the gas-phase reaction Al(CH3CH(CH3)O)(CH3)2 → Al(CH3)2 + CH3CH(CH3)O
functional: ωB97M(2)//PBE0-D3(BJ)
remark: not checked against measurements
enthalpy change for the reaction at 298 K: 497.7 kJ/mol

gas-phase reaction Ir(EtCp)(cod) → Ir(cod) + EtCp, cod: 1,5-cyclooctadiene
functional: rev-vdW-DF2//PBE0-D3(BJ)
remark: not checked against measurements
enthalpy change for the reaction at 298 K: 438.4 kJ/mol

gas-phase ligand exchange Cu(iPr-amd) + Zn(C2H5)2 → Cu(C2H5) + Zn(iPr-amd)(C2H5), iPr-amd: N,N'-diisopropylacetamidinate
functional: PW6B95-D3(BJ)//ωB97X-D3(BJ)
remark: not checked against measurements
molar reaction enthalpy ΔrH at T = 298 K: -34.6 kJ/mol

addition MoO2Cl2(g) + CH4(g) → Mo(CH3O)(OH)Cl2(g)
functional: PW6B95-D3(BJ)//ωB97X-D3(BJ)
remark: not checked against measurements
molar reaction enthalpy ΔrH at T = 298 K: 107.0 kJ/mol

gas-phase reaction Al(hfac)I2 → AlI2 + hfac, hfac: hexafluoroacetylacetonate
functional: ωB97M-V//PBE0-D3(BJ)
remark: not checked against measurements
enthalpy change for the reaction at 298 K: 552.6 kJ/mol

the gas-phase reaction BMe2(StBu) → BMe2(SH) + Me2C=CH2
functional: ωB97M(2)//PBE0-D3(BJ)
remark: not checked against measurements
ΔH(298 K) of reaction: 71.7 kJ/mol

gas-phase reaction Ru(EtCp)Me(CO)2 + H2 → Ru(EtCp)H(CO)2 + CH4
functional: ωB97M(2)//PBE0-D3(BJ)
remark: not checked against measurements
ΔH(298 K) of reaction: -81.3 kJ/mol

gas-phase reaction SiH3(NSi2H6) + NH3 → SiH2(NH2)(NSi2H6) + H2, NSi2H6: disilylamido
functional: ωB97M(2)//PBE0-D3(BJ)
ΔH(298 K) of reaction: -53.8 kJ/mol

the gas-phase reaction Zr(N(CH3)2)3Cp → Zr(N(CH3)2)3 + Cp
functional: ωB97M-V//PBE0-D3(BJ)
remark: not checked against measurements
enthalpy change for the reaction at 298 K: 412.0 kJ/mol

gas-phase reaction RuH2(PF3)4 → RuH2(PF3)3 + PF3
functional: r2SCAN-D4//PBE0-D3(BJ)
remark: the same calculation in ωB97M-V missed its lab check
enthalpy change for the reaction at 298 K: 192.8 kJ/mol

the gas-phase protolysis Ni(CH2CHCH2)Cp + N2H4 → Ni(CH2CHCH2)(NH2NH) + CpH
functional: r2SCAN-D4//ωB97X-D3(BJ)
remark: the same calculation in ωB97M-V missed its lab check on transition metals' reaction enthalpies
molar reaction enthalpy ΔrH at T = 298 K: 80.1 kJ/mol

the gas-phase reaction La(iPr-fmd)3 + NH3 → La(NH2)(iPr-fmd)2 + HiPr-fmd, iPr-fmd: N,N'-diisopropylformamidinato
functional: PBE0-D3(BJ)
remark: not checked against measurements
ΔH(298 K) of reaction: 110.2 kJ/mol
entropy of reaction, ΔS_rxn (T = 298 K, P = 1 bar): 74 J/(mol K)

gas-phase reaction ZnCl(NHEt) → ZnCl(NH2) + C2H4
functional: r2SCAN-D4//PBE0-D3(BJ)
remark: not checked against measurements
ΔH(298 K) of reaction: 67.1 kJ/mol

gas-phase reaction SiH3(NiPr2) + HF → SiH3F + HNiPr2
functional: CCSD(T)//PBE0-D3(BJ)
remark: not checked against measurements
ΔH(298 K) of reaction: -87.1 kJ/mol

gas-phase reaction ZrCp(OtBu)3 → ZrCp(OH)(OtBu)2 + Me2C=CH2
functional: ωB97M-V//PBE0-D3(BJ)
remark: not checked against measurements
ΔH(298 K) of reaction: 75.9 kJ/mol
G(products) − G(reactants) at 298 K and 1 bar: 20 kJ/mol
G(products) − G(reactants) at 500 K and 1 bar: -22 kJ/mol
G(products) − G(reactants) at 700 K and 1 bar: -63 kJ/mol

gas-phase reaction ZnH(tBu) → Zn + isobutane
functional: ωB97M-V//PBE0-D3(BJ)
remark: not checked against measurements
ΔH(298 K) of reaction: -60.8 kJ/mol
G(products) − G(reactants) at 298 K and 1 bar: -94 kJ/mol
G(products) − G(reactants) at 500 K and 1 bar: -116 kJ/mol
G(products) − G(reactants) at 700 K and 1 bar: -137 kJ/mol

the gas-phase reaction HfI4 → HfI3 + I
functional: RPBE//PBE0-D3(BJ)
remark: not checked against measurements
enthalpy change for the reaction at 298 K: 320.0 kJ/mol

gas-phase reaction Hf(CH3O)3Cp + B(OH)(OSiH3)2 → Hf(OB(OSiH3)2)(CH3O)2Cp + CH3OH, second reactant: a molecular model of boron's hydroxyl; surface modeled: silica
functional: PW6B95-D3(BJ)//ωB97X-D3(BJ)
remark: not checked against measurements
molar reaction enthalpy ΔrH at T = 298 K: -17.1 kJ/mol

gas-phase reaction Ru(cymene)(chd) → Ru(cymene) + chd, chd: 1,3-cyclohexadiene, cymene: p-cymene
functional: ωB97M(2)//PBE0-D3(BJ)
remark: not checked against measurements; far from the other functionals
enthalpy change for the reaction at 298 K: 409.6 kJ/mol

gas-phase reaction Mo(NtBu)2(OiPr)2 → Mo(NtBu)2(OH)(OiPr) + propene
functional: r2SCAN-D4//PBE0-D3(BJ)
remark: not checked against measurements
ΔH(298 K) of reaction: 77.2 kJ/mol

gas-phase oxidative addition Mo(CH2CHCH2)Cp(CO) + CH3CH2I → Mo(CH2CHCH2)(C2H5)CpI(CO)
functional: ωB97M-V//ωB97X-D3(BJ)
remark: this method missed its lab check on transition metals' reaction enthalpies
molar reaction enthalpy ΔrH at T = 298 K: -101.7 kJ/mol
reaction free energy ΔG at 100 °C and 1 bar: -26.7 kJ/mol
reaction free energy ΔG at 200 °C and 1 bar: -6.6 kJ/mol
reaction free energy ΔG at 300 °C and 1 bar: 13.4 kJ/mol
reaction free energy ΔG at 400 °C and 1 bar: 33.2 kJ/mol

gas-phase reaction Zr(OEt)4 + NH3 → Zr(NH2)(OEt)3 + EtOH
functional: CCSD(T)//PBE0-D3(BJ)
remark: not checked against measurements
ΔH(298 K) of reaction: 81.3 kJ/mol

the gas-phase oxidative addition RhCl(CO) + NH3 → RhH(NH2)Cl(CO)
functional: CCSD(T)//ωB97X-D3(BJ)
remark: the same calculation in ωB97M-V missed its lab check on transition metals' reaction enthalpies
molar reaction enthalpy ΔrH at T = 298 K: -40.5 kJ/mol

gas-phase reaction MoOBr4 → MoOBr3 + Br
functional: ωB97M-V//PBE0-D3(BJ)
remark: not checked against measurements; unsure, as CCSD(T) disagrees
enthalpy change for the reaction at 298 K: 99.9 kJ/mol

gas-phase reaction Al(CH3)2F → Al(CH3)2 + F
functional: CCSD(T)//PBE0-D3(BJ)
remark: not checked against measurements
enthalpy change for the reaction at 298 K: 672.9 kJ/mol

the gas-phase reaction CH3N(CH3)CHCHN(CH3)CH3 → CH3N(CH3)CCH + HN(CH3)2
functional: CCSD(T)//PBE0-D3(BJ)
remark: not checked against measurements
enthalpy change for the reaction at 298 K: 154.1 kJ/mol

the gas-phase protolysis NbF5 + HCOOH → Nb(HCOO)F4 + HF
functional: CCSD(T)//ωB97X-D3(BJ)
remark: the same calculation in ωB97M-V missed its lab check on transition metals' reaction enthalpies
molar reaction enthalpy ΔrH at T = 298 K: -4.2 kJ/mol

gas-phase reaction Ge(OMe)4 → GeH(OMe)3 + HCHO
functional: ωB97M-V//PBE0-D3(BJ)
remark: not checked against measurements
ΔH(298 K) of reaction: 127.2 kJ/mol
G(products) − G(reactants) at 298 K and 1 bar: 77 kJ/mol
G(products) − G(reactants) at 500 K and 1 bar: 41 kJ/mol
G(products) − G(reactants) at 700 K and 1 bar: 5 kJ/mol

gas-phase reaction SnMe3(NHiPr) → SnHMe3 + HN=CMe2
functional: CCSD(T)//PBE0-D3(BJ)
remark: not checked against measurements
ΔH(298 K) of reaction: 81.0 kJ/mol

AlF3 + AlH3 → AlHF2 + AlH2F (gas-phase ligand exchange)
functional: PBE0-D3(BJ)//ωB97X-D3(BJ)
remark: not checked against measurements
molar reaction enthalpy ΔrH at T = 298 K: -23.1 kJ/mol

protolysis reaction Al(CH3)3(g) + (CH3)3CNH2(g) → Al((CH3)3CNH)(CH3)2(g) + CH4(g)
functional: PW6B95-D3(BJ)//ωB97X-D3(BJ)
molar reaction enthalpy ΔrH at T = 298 K: -101.1 kJ/mol

gas-phase reaction AlH2F → AlHF + H
functional: ωB97M-V//PBE0-D3(BJ)
remark: not checked against measurements
enthalpy change for the reaction at 298 K: 358.6 kJ/mol